Computed values

[r2SCAN+D3(BJ)] Hf₂S₂TeSe (space group P1̄, No. 2): hole mass (harmonic mean over directions) = 0.318 m_e, energy of mixing from HfSSe and HfSTe in the C2/m structure = 5.079 meV/atom
[r²SCAN] InScY₂N₄ (space group C2/m, No. 12): hole mass (harmonic mean over directions) = 0.641 m_e
[r2SCAN+D3(BJ)] ReMoNbS₆ (space group Cm, No. 8), nanosheet, 3L: hole mass (harmonic mean over directions) = 1.056 m_e
[r²SCAN] Hg₂Cd₂MgS₂Te₃ (space group Cm, No. 8): hole mass (harmonic mean over directions) = 0.395 m_e
[GGA-PBEsol] rock-salt LiBr: hole mass (harmonic mean over directions) = 1.086 m_e
[r2SCAN+D3(BJ)] InGaSSe (space group R3m), sheet, 2 layers (remark: doubtful): hole mass (harmonic mean over directions) = 3.447 m_e
[GGA-PBE] CdZnSiGeO₆ (space group R3, No. 146): hole mass (harmonic mean over directions) = 1.913 m_e
[LDA] Al₂Ga₅InP₆Sb₂ (space group Fmm2, No. 42): hole mass (harmonic mean over directions) = 0.166 m_e